r2SCAN + SOC gives triclinic C6H6O3 [P-1, no. 2] a valence-band spin splitting of 0.00 meV, a valence-band spin-splitting coefficient α of 0.00 eV Å, a conduction-band spin splitting of 0.00 meV and a coefficient α of the linear-in-k spin splitting in the conduction band of 0.00 eV Å. DFT-r2SCAN predicts that Yb6IrO12 [R-3] has a valence-band hole effective mass within the ab plane of 6.7 m_e and a mh* (∥ c) of 2.1 m_e. DFT-r2SCAN predicts that Y3Co3Al [Cmcm] has an average volume per atom of 19.5 Å^3/atom. r2SCAN+rVV10 predicts that C3H2F3N3S [P21/c] has a mean Bader effective charge QB of C of 1.17 e, a mean Bader effective charge QB of H of 0.51 e, a mean Bader effective charge QB of N of -0.94 e, a mean Bader effective charge QB of S of 0.31 e and a mean Bader effective charge QB of F of -0.67 e. r2SCAN+rVV10 predicts that tetragonal C1 Mn1 Sr1 [P4/nmm, no. 129] has a 450 nm reflectance of 26 %, a 550 nm reflectance of 39 %, a 633 nm reflectance of 47 % and a 650 nm reflectance of 48 %. DFT-r2SCAN gives monoclinic As3 P1 Si2 Zn2 [C2, no. 5] a bulk elastic modulus of 81 GPa. DFT-r2SCAN gives Li3NpN3 [Pm-3m] a calculated band gap Eg of 1.14 eV. DFT-r2SCAN gives rhombohedral Ga2 Li3 [R-3m, no. 166] an unscreened free-electron (Drude) plasma energy of 5.72 eV, a smallest principal Drude plasma energy ħω_p of 5.33 eV, a lowest plasmon energy of 1.38 eV, an above-plasmon transparency window width of 0.00 eV, a solar absorptance of an opaque sample of 45 % and a daylight transmittance of a 10 nm film of 23 %. DFT-r2SCAN gives rhombohedral Ba2 La2 Mg1 O12 Ti3 [R-3m, no. 166] a mean Bader effective charge QB of Ba of 1.57 e, a mean Bader effective charge QB of La of 2.18 e, a mean Bader effective charge QB of Mg of 1.75 e, a mean Bader effective charge QB of Ti of 2.32 e and a mean Bader effective charge QB of O of -1.35 e. r2SCAN shifted to the HSE06 gap gives triclinic K2MgMo2O8·2H2O [P-1, no. 2] an E_onset (direct absorption, α = 1/μm) of 5.95 eV, a calculated absorption onset energy minus bandgap of 0.03 eV, an E_onset (direct absorption, α = 10/μm) of 6.08 eV, an optical absorption coefficient for vertical transitions at a wavelength of 589 nm of 0.00 per μm and an ideal solar cell efficiency for a 0.5 μm thick absorber with direct absorption only of 0.0 %. r2SCAN+rVV10 gives triclinic C12H32Br2CoO10 [P-1, no. 2] a total magnetic moment per atom of 0.00 μ_B/atom. DFT-r2SCAN predicts that monoclinic Am1 B2 Fr2 O7 [C2/c, no. 15] has a total magnetic moment per atom of 0.25 μ_B/atom. DFT-r2SCAN predicts that orthorhombic B7 Ir1 Sc3 [Cmcm, no. 63] has a mean imaginary part of the interband dielectric function from 800 to 2500 nm of 25. r2SCAN+rVV10 predicts that triclinic C19H31ClN2O [P1, no. 1] has a hole effective mass mh* at 19° to the [1−10] axis of 14 m_e, a hole effective mass mh* at 22° to the [111] axis of 37 m_e and a hole effective mass mh* at 7° to the [11−1] axis of 41 m_e. DFT-r2SCAN gives Pt3Ga2S2 [R-3m] a mean Bader effective charge QB of Pt of -0.23 e, a mean Bader effective charge QB of Ga of 0.79 e and a mean Bader effective charge QB of S of -0.45 e. r2SCAN+rVV10 gives Cs2Ac2NpS6 [C2/m] a CBM effective mass of 8.60 m_e. r2SCAN+rVV10 shifted to the HSE06 gap predicts that rhombohedral Br6 Eu1 Rb4 [R-3c, no. 167] has a n⊥c (λ = 589 nm) of 1.65 and a refractive index along the c axis at 589 nm of 1.66. DFT-r2SCAN gives monoclinic Cd3 F6 Ge1 Se2 [C2/m, no. 12] a heat of formation of -1.96 eV/atom. DFT-r2SCAN gives hexagonal B6 Ta1 Ti2 [P6/mmm, no. 191] an average volume per atom of 8.7 Å^3/atom. DFT-r2SCAN predicts that monoclinic Ga1 La1 Zn11 [C2/m, no. 12] has a heat of formation of -0.20 eV/atom. r2SCAN+rVV10 gives monoclinic Br4 O1 Rb1 V1 [C2, no. 5] a heat of formation of -1.51 eV/atom. DFT-r2SCAN predicts that Ca2LaMg2 [Cmcm] has a principal EFG component Vzz at the La site of 0.85 ×10²¹ V/m², an asymmetry parameter of the electric field gradient at La of 0.34, an unsigned quadrupole coupling constant (QCC) of La of 4.21 MHz and a highest NQR transition frequency for La of 0.893 MHz. DFT-r2SCAN predicts that tetragonal N2 Ti1 Zr1 [I41/amd, no. 141] has a heat of formation of -1.87 eV/atom. r2SCAN+rVV10 predicts that triclinic Co(C2H8N2)(C2O4) [P-1, no. 2] has a ∂Eg/∂p of -18.9 meV/GPa, a calculated derivative of the band gap with respect to ln V of 0.51 eV, a calculated direct band gap deformation potential ∂Eg,dir/∂ln V of 0.49 eV, a volume scaling exponent of the magnetic moment of -0.01 and a bulk modulus of 27.1 GPa.